DFT results

formula; symmetry; method; electronic DOS in a window of about ±0.4 eV centered on the Fermi energy [states/eV per atom]
Ti5GeSb2; C2/c; PBEsol; 0.875